Calculated properties

Crystal  Symmetry  Theory  Remark  Theoretical bandgap [eV]
RhPd4ZnI  P4/mmm  r²SCAN  -  0.00
Ir9O  Pmmn  r²SCAN  -  0.00
K<sub>2</sub>GaIO<sub>6</sub>  Fm-3m, cubic  HSE  -  0.45
Pb<sub>4</sub>Ho<sub>3</sub>InO<sub>14</sub>  R-3m, rhombohedral  r²SCAN  4f levels left out  1.06
Li<sub>2</sub>ZnZr<sub>2</sub>N<sub>4</sub>  Pm, monoclinic  HSE  -  2.59
La<sub>3</sub>Cu<sub>3</sub>As<sub>4</sub>  I-43d, cubic  HSE  -  0.93
Y<sub>2</sub>O<sub>2</sub>Te (yttrium oxytelluride)  I4/mmm, tetragonal  r2SCAN+rVV10  -  1.43
SrNiO<sub>2</sub>  R-3, rhombohedral  HSEsol  -  3.52